| Compound | Symmetry | System | Theory | Remark | Result |
|---|---|---|---|---|---|
| the aqueous equilibrium [Cr(H2O)6]³⁺ + I⁻ ⇌ [CrI(H2O)5]²⁺ + H2O | - | - | ωB97M-V/SMD//B3LYP-D4 with no outer waters | this method missed its lab check; the method's mean absolute error on like measurements is 9.3 log units | decadic logarithm of the complexation constant at 25 °C 3.4; standard reaction free energy ΔG° at 25 °C -19.6 kJ mol⁻¹ |
| Si(100)-(2×1), with one Cl on each dimer atom | - | etch step (*Si)2(*SiCl)CCl + HCl(g) → (*Si)2CHCl + *SiCl2 (HCl breaking the C-Si dimer bond; C in place of the reacting Si atom), 1.18 nm² cell | r2SCAN+rVV10 | not checked against measurements | E$_{ads}$ of the reactant (negative if bound) -0.16 eV; energy of reaction (infinitely separated reactants to product) -1.41 eV |
| clean β-Si$_3$N$_4$(0001) surface | - | Zr atom (bonded to 4 N, and to 3 N of the surface) of intact adsorbed Zr(NMe2)4, coverage = 0.67/nm2 | r2SCAN ΔSCF on r2SCAN+rVV10 geometries | not checked against measurements; the surface is metastable, as it has a lower form; partly dissociated, with a bond stretched by over 18%; less sure for a transition metal in a compound | core-level Zr 3d5/2 binding-energy shift relative to Zr bonded to 4 N in gaseous Zr(NMe2)4 1.87 eV; initial-state part of the Zr 3d5/2 shift (relative to Zr bonded to 4 N in gaseous Zr(NMe2)4) 3.21 eV; final-state (screening) part of the Zr 3d5/2 shift (relative to Zr bonded to 4 N in gaseous Zr(NMe2)4) -1.34 eV |
| nickel silicide (NiSi$_2$) | #225 | C1 fluorite lattice, fully relaxed shear along [100] on the (001) plane | GGA-PBEsol | - | Cauchy shear stress at 1.4% shear strain 1.12 GPa; Cauchy shear stress at 3.5% shear strain 2.65 GPa; Cauchy shear stress at 7% shear strain 4.78 GPa; Cauchy shear stress at 10.5% shear strain 6.64 GPa; Cauchy shear stress at 14% shear strain 8.36 GPa; Cauchy shear stress at 17.5% shear strain 9.30 GPa |
| Al(CH3)3 adsorbed on Al-terminated θ-CuAl2(001) precovered with 1.1 iPr-amd per nm² | - | 1.83 nm² cell, iPr-amd: N,N'-diisopropylacetamidinate | rev-vdW-DF2 | - | q$_{ads}$ (Bader) -0.32 e; Δφ on adsorption 0.11 eV; top harmonic vibrational frequency of the adsorbed species 3018 1/cm |
| ZrO$_2$($\bar{1}$11) (monoclinic, hydroxylated, 4.5 bridging OH/nm²) | - | band of the bend of OH bonded to Hf and Zr (mixed with the bend of OH bonded to Zr; the 3rd highest in wavenumber of 3 such; one mode per cell) at the reacting site after the step O-HfCl3* + H2O → O-HfCl2(OH)* + HCl (earlier: HfCl4 binds at O-H and loses Cl as HCl), 1.3 nm² surface cell | r2SCAN+rVV10 | not checked against measurements; the product may have lower forms | out-of-plane IR intensity per cell 0.1 km/mol |
| amorphous InGaZnO$_4$ quenched at 3 K/ps | - | Ga atom (neighbours O at 1.79, 1.84 and 1.84 Å; nearest metal Ga at 3.01 Å; 2.02 Å from the defect) with the most spin in its sphere at an O vacancy holding one H (charge 0; as H on metal; the missing O was bonded to 1 In, 1 Ga and 2 Zn; nearest metals Ga at 2.0 Å, In at 2.1 Å, Zn at 2.1 Å, Ga at 2.9 Å and Zn at 3.3 Å) | LAK on r2SCAN geometries | not checked against measurements; a learned potential made the glass; the isotropic part lacks core polarization; this form is never the stable one in HSE06 | isotropic ⁶⁹Ga hyperfine interaction A$_{iso}$ 1267 MHz; gallium-69 principal hyperfine value of least magnitude 1202 MHz; principal value of A(⁶⁹Ga) with the second-largest magnitude 1203 MHz; largest-magnitude principal component of the gallium-69 hyperfine interaction 1396 MHz |
| reaction Co(Me-amd)2(g) + 2 SiH4(g) → CoSi2(s) + C2H4(g) + C2H2(g) + 4 HCN(g) + 8 H2(g) | - | Me-amd: N,N'-dimethylacetamidinate | optB88-vdW//rev-vdW-DF2 | this method missed its lab check, putting depositions too far uphill | ΔE$_{el}$ for the reaction 7.30 eV; Gibbs reaction energy at 200 °C, all gases at 1 bar each -1.01 eV; Gibbs reaction energy at 300 °C, all gases at 1 bar each -2.45 eV; Gibbs reaction energy at 400 °C, all gases at 1 bar each -3.90 eV |